Simulation summary

Within HSE06, a complex of Sc incorporated on the Si sublattice and vanadium incorporated on the Si sublattice in 4H-SiC [P6_3mc, No. 186] (4H polytype, charge +1, spin 1/2, on the quasi-cubic site of Si and the quasi-cubic site of Si, about C1 symmetry, nucleus: C with 4 Si at 1.90 to 1.95 Å and 1 Sc at 2.94 Å, 3.17 Å from the atom with the most spin) is found to have an isotropic ¹³C hyperfine coupling a of 6.10 MHz, an axial ¹³C hyperfine coupling b (A∥ = a + 2b) of 3.23 MHz, a net spin on the atom (in its Voronoi cell) of 0.028 electrons, a net s spin on the atom (in its PAW sphere) of 0.001 electrons and a net p spin on the atom (in its PAW sphere) of 0.017 electrons.
A complex of substitutional As and substitutional Mg in diamond (C) (charge 0, spin 1/2, about C3v symmetry, nucleus: C with 3 C at 1.48 to 1.57 Å and 1 Mg at 1.82 Å, 2.48 Å from the atom with the most spin, mean of 3 alike) was studied in PBEsol on HSE06 geometries, where its isotropic ¹³C hyperfine coupling a equals 35.1 MHz, its axial ¹³C hyperfine coupling b (A∥ = a + 2b) equals 15.2 MHz and its net spin on the atom (in its Voronoi cell) equals 0.125 electrons.